DFT results

At the LDA level, orthorhombic HfScV2Al4Sb4 (C222) (superlattice period 1 + 1) shows a mean atomic volume of 18 Å3/atom.
At the GGA-PBE level, In2Ga2SbAs3 (R3m) shows a mean atomic volume of 28 Å3/atom.
At the PET-OMat-S (machine-learned potential) level, tetragonal SrGa2 (I4_1/amd) shows a mean atomic volume of 26 Å3/atom.
At the GGA-PBE level, tetragonal PtAu (P4/mmm) (superlattice period 3 + 3) shows a mean atomic volume of 17 Å3/atom.